DFT results

Within rev-vdW-DF2, tetragonal AlCuMg in I4mm (with the lattice vectors of MgZnAl) is found to have a density of states N(E) averaged over approximately E_F ± 0.2 eV of 0.361 states/eV per atom.
Within r2SCAN, tetragonal Al6CuIr in P4/mmm is found to have a density of states N(E) averaged over approximately E_F ± 0.2 eV of 0.348 states/eV per atom.
Within AM05, β-W-type InNb3 (at p = 12 GPa) is found to have a density of states N(E) averaged over approximately E_F ± 0.2 eV of 1.424 states/eV per atom.
Within optB86b-vdW, Cd4Pd2GaAl in P-6m2 is found to have a density of states N(E) averaged over approximately E_F ± 0.2 eV of 0.228 states/eV per atom.
Within optB88-vdW, trigonal Pb4SiGe3 in P3m1 is found to have a density of states N(E) averaged over approximately E_F ± 0.2 eV of 0.219 states/eV per atom.
cubic Fe5Hf in F-43m (at p = 2.5 GPa) was studied in HSE06, where its density of states N(E) averaged over approximately E_F ± 0.2 eV equals 0.181 states/eV per atom, its spin polarisation near the Fermi level equals 41.47 % and its maximum local spin moment equals 3.160 μB.
Within HSE12s+SOC, Pt4GaSi in P4/mmm is found to have a density of states N(E) averaged over approximately E_F ± 0.2 eV of 0.128 states/eV per atom.
monoclinic Mn4S3Te in Cm was studied in vdW-DF-cx (remark: not the ground state), where its density of states N(E) averaged over approximately E_F ± 0.2 eV equals 0.610 states/eV per atom, its spin polarisation near the Fermi level equals -59.05 % and its maximum local spin moment equals 4.657 μB.
Within LDA, FeNi3Al4 in P4/mmm (+1.2% biaxial strain in the (100) plane) is found to have a density of states N(E) averaged over approximately E_F ± 0.2 eV of 0.591 states/eV per atom.
Within AM05, LuPt in Cmcm is found to have a density of states N(E) averaged over approximately E_F ± 0.2 eV of 0.624 states/eV per atom and an avg. Fermi velocity v_F of 5.094 10⁵ m/s.
Within r2SCAN+SOC, Nb2Al in I4/mmm is found to have a density of states N(E) averaged over approximately E_F ± 0.2 eV of 1.020 states/eV per atom and an avg. Fermi velocity v_F of 2.807 10⁵ m/s.
tetragonal AlRu3Ti2 in P4/mmm was studied in r2SCAN+SOC, where its density of states N(E) averaged over approximately E_F ± 0.2 eV equals 0.418 states/eV per atom.
Within PBEsol, tetragonal Pd7Ti in I4/mmm (+2.4% equibiaxial strain in (100), other strain components zero) is found to have a density of states N(E) averaged over approximately E_F ± 0.2 eV of 0.898 states/eV per atom, an E(ε) − E(0) of 20.80 meV/atom and an average in-plane normal stress (+ tensile, − compressive) of 9.015 GPa.
Within r2SCAN+SOC, tetragonal Nb4CN in I-4m2 is found to have a density of states N(E) averaged over approximately E_F ± 0.2 eV of 0.736 states/eV per atom.
Within PBEsol, In3GaN2SbP in Cm is found to have a density of states N(E) averaged over approximately E_F ± 0.2 eV of 0.128 states/eV per atom, a G_Hill of 30.06 GPa, an isotropic Young's modulus in the Voigt–Reuss–Hill (VRH) scheme of 80.23 GPa, a Hill-averaged Poisson ratio of 0.334, a H_V (empirical estimate) of 4.539 GPa and a longitudinal wave speed c_L in a polycrystal of 4.482 km s⁻¹.
InScO2 in R-3m was studied in PBEsol, where its density of states N(E) averaged over approximately E_F ± 0.2 eV equals 0.254 states/eV per atom, its avg. Fermi velocity v_F equals 3.996 10⁵ m/s, its G_Hill equals 44.64 GPa, its isotropic Young's modulus in the Voigt–Reuss–Hill (VRH) scheme equals 119.4 GPa, its elastic constant C11 equals 166.6 GPa and its elastic constant C12 equals 71.82 GPa.